Computed values

When In-doped Σ13 (320)[001] symmetric tilt grain boundary in fcc Cu (areal solute density 1/0.69 nm⁻²) is calculated with DFT (r2SCAN) (remark: not checked against measurements), the energy change on moving the solute from a substitutional site in bulk Cu to its most stable site on either fracture surface is -1.34 eV.